formula  symmetry  system  method  remark  result  measured
SiC  P3m1  -  r2SCAN+rVV10  doubtful: it includes the strain energy of another functional's geometry  heat of formation 0.51 eV atom⁻¹  SiC (β, cubic, F-43m): formation enthalpy -65.3 kJ/mol (298 K)
Fe3ZnSi6  R-3m  -  PBE  -  net spin moment 0.02 μB/atom  -
trigonal AlGaN2  P3m1, trigonal  +3% (0001) biaxial strain, out-of-plane dimension fixed  PBEsol  -  avg. NN distance rNN 1.942 Å; shortest Ga–X distance (X in the first shell) 1.976 Å; maximum distance from Ga to its first-shell neighbors 1.984 Å  -
Zn2SSe  P-4m2  -0.75% biaxial strain in the (110) plane  GLLB-SC  -  calculated lowest direct band-gap energy E_dir 2.637 eV  -
tetragonal Os2ThSi2  I4/mmm, tetragonal  uniaxial strain ε = +3% along [001]  r²SCAN  -  min. optical phonon freq. at Γ (imag. as negative) 93.57 1/cm  -
trigonal Hg6SSe5  P3m1, trigonal  -  r²SCAN  doubtful  VRH shear modulus G 12.98 GPa; VRH Young's modulus 35.88 GPa; elastic stiffness coefficient c11 68.75 GPa; elastic stiffness coefficient c12 45.67 GPa; elastic stiffness coefficient c13 36.68 GPa; elastic stiffness coefficient c33 81.87 GPa  -
trigonal Cd3MgTe4  P3m1, trigonal  -  HSE06@PBE  -  calculated Eg 1.62 eV  -
orthorhombic BiCoO4  Imma, orthorhombic  -  PBE+U  -  mean atomic volume 13.8 Å³ per atom  -
orthorhombic AgYLiP2  Pmmm, orthorhombic  uniaxial strain ε = +2% along [010]  optB88-vdW  -  DOS within ~0.2 eV of EF 0.348 states/eV per atom  -
PtCu3As2  P-4m2  -  MACE-MPA-0 (machine-learned potential)  -  min. optical phonon freq. at Γ (imag. as negative) 41.28 1/cm  -
orthorhombic Ti2NbHfSi4  Pmmm, orthorhombic  at 2 GPa  r²SCAN  -  DOS within ~0.2 eV of EF 0.516 states/eV per atom  -
monoclinic Mo2AlAgO8  P2, monoclinic  (001)-plane biaxial strain: -4.5%  PBE  -  maximum distance from Ag to its first-shell neighbors 2.290 Å; ε⊥ (normal to the (001) plane) 3.947 %  -
SiO2  I41/amd  -  SevenNet-0 (machine-learned potential)  -  ΔE (vs. C2 phase) 226.6 meV atom⁻¹  -
rhombohedral ScLaB2Te6  R-3, rhombohedral  -  AM05  -  electron effective mass m* 0.71 m₀  -
rhombohedral ZnGaInO4  R3m, rhombohedral  (0001)-plane biaxial strain: +1.2%  SevenNet-l3i5 (machine-learned potential)  without LO-TO splitting  highest Γ-point phonon frequency 599 1/cm  -
tetragonal Ti2LaKO6  P4/mmm, tetragonal  relaxed from the Cm phase  PBEsol  without LO-TO splitting  highest Γ-point phonon frequency 737 1/cm  -
cubic Na3SbO4  P-43n, cubic  (111)-plane biaxial strain: +1%  PBEsol  -  electron effective mass m* 0.40 m₀  -
tetragonal VLi2Se2  P-4m2, tetragonal  -  PBEsol  -  heat of formation -0.76 eV atom⁻¹  -
tetragonal Cd3SnSe2Te2  P4mm, tetragonal  uniaxial strain ε = -0.8% along [110]  PBE  -  DOS within ~0.2 eV of EF 0.255 states/eV per atom  -
CdInAlO4  R3m  -  r²SCAN  -  heat of formation -2.12 eV atom⁻¹  -
rhombohedral GeSb2S4  R-3m, rhombohedral  (0001)-plane biaxial strain: +0.5%  LDA  doubtful: it relaxed to a cell whose proportions differ from the given one's by over 8%  DOS within ~0.2 eV of EF 0.397 states/eV per atom; total energy per atom referenced to zero strain 0.440 meV atom⁻¹; mean biaxial stress (tension positive) 0.602 GPa  -
orthorhombic Ni2CoRuSi8  Cmmm, orthorhombic  (001)-plane biaxial strain: +2.25%  PBE  -  unit-cell parameter a 7.946 Å; b 11.21 Å; lattice parameter c 3.755 Å; density 4.983 g/cm3; avg. NN distance rNN 2.362 Å; shortest Si–X distance (X in the first shell) 2.348 Å  -
Te-I  -  uniaxial strain ε = -1.5% along [11-20]  r²SCAN  -  total energy per atom referenced to zero strain 0.361 meV atom⁻¹; σ (uniaxial, tension positive) -0.205 GPa  -
trigonal SnSi5C6  P3m1, trigonal  -  PBE  -  directionally averaged hole effective mass (harmonic mean) 0.581 m₀  -